DFT results

A nearest-neighbor C_O–Mg_Hf pair in monoclinic hafnium(IV) oxide (most stable configuration of each charge state) was studied in HSE (remark: not checked against measurements), where its P_min (q = +2, EF at VBM), lowest principal value of the elastic dipole tensor Pij (P > 0 for expansion) equals -0.7 eV, its median eigenvalue of Pij for q = +2 and EF = Ev (positive = lattice expansion) equals 3.1 eV and its P1 in the +2 charge state for EF = Ev (elastic dipole principal values ordered P1 ≥ P2 ≥ P3, positive for dilatation of the crystal) equals 5.8 eV.